compound, space group, system, method, result
β-AlGaO3(100) surface, "C2/m, #12", 11.8 Å film, GGA-PBE, IP 6.81 eV
ordered Ta0.5Nb0.5N, "Cm, #8", "neutral tantalum vacancy defect (site 1 of 2), 24-atom cell", GGA-PBE, electronic DOS in a window of about ±0.4 eV centered on the Fermi energy 0.231 states/eV per atom
hexagonal gallium nitride(10-10) surface, -, 8.4 Å film, GGA-PBE, surface energy γ 1.53 J m⁻²
ordered Mg0.4Zn0.6Te(100) surface, "Imm2, #44", 6.6 Å film, PET-MAD-S 1.6 (machine-learned potential), surface energy γ 0.38 J m⁻²